1. PtAuAg2 in P-3m1, 3 + 3 superlattice: MACE-MPA-0 (machine-learned potential) E_form 0.0 eV atom⁻¹
2. Fe3Co2Ir2Cu in P4/mmm, No. 123, superlattice with 2/2 periodicity: MS-B86bl (remark: doubtful: it includes the strain energy of another functional's geometry) E_form 0.0 eV atom⁻¹
3. VMoC2 in P3m1, No. 156, superlattice with 2/2 periodicity: DFT (LDA) density of states within about 0.4 eV of the Fermi energy 0.635 states/eV per atom
4. Ga2SSe2 in I41md, No. 109: DFT-PBEsol computed band gap 1.8 eV
5. Co4Pd in Immm: DFT-PBEsol magnetization M 1.4 Bohr magnetons per atom
6. NiAgIn4 in P4/mbm, 2 + 2 superlattice: DFT-PBEsol cell volume per atom 20 Å³/atom
7. Hf2Fe2Ir2AlGa in P-4m2, 1 + 1 superlattice: DFT-HSE06 E_form -0.7 eV atom⁻¹
8. La2VWN4 in Pmmm, No. 47, superlattice with 3/3 periodicity: DFT-r2SCAN average distance from V to its 4 nearest neighbors 1.980 Å